Calculated properties

| Crystal | Symmetry | Theory | Average volume per atom [Å³/atom] |
|---|---|---|---|
| ScMnAl | Imma, No. 74 | r2SCAN | 17.6 |